Simulation summary

LAK on r2SCAN geometries run on non-crystalline InGaZnO4, O atom (bonded to 1 In and 2 Ga; 3.55 Å from the defect) at interstitial H (charge -1; as H on metal; nearest metals Zn at 1.6 Å, Zn at 1.7 Å, Ga at 2.5 Å, Ga at 2.8 Å and In at 3.5 Å) (remark: such values missed their lab check; a learned potential made the glass; usually not the lowest form at this charge; includes a lasting rearrangement of the glass) finished: quadrupole coupling C_Q of ¹⁷O = 5.07 MHz